First-principles data

formula, symmetry, functional, remark, energy of mixing from Hf2Pt2InSb and Hf2Pt2AlSb in the I-42d structure [meV/atom]
InAlPt4Hf4Sb2, No. 82, HSE, doubtful: it includes the strain energy of another functional's geometry, -0.045